{"compound": "H₄NI phase III", "method": "rVV10", "conduction-band effective mass [m0]": 0.28}
{"compound": "rhombohedral Mg₂SeI₂", "space_group": "R-3m, rhombohedral", "system": "two-dimensional (2D) nanosheet, 1 layer thick", "method": "rev-vdW-DF2", "conduction-band effective mass [m0]": 0.32}
{"compound": "orthorhombic Cs₂PdS₂", "space_group": "Immm, orthorhombic", "method": "mTASK", "remark": "doubtful", "conduction-band effective mass [m0]": 1.03}
{"compound": "orthorhombic boron monoselenide", "space_group": "Fmm2, orthorhombic", "system": "two-dimensional (2D) nanosheet, 1 layer thick", "method": "rVV10", "conduction-band effective mass [m0]": 0.33}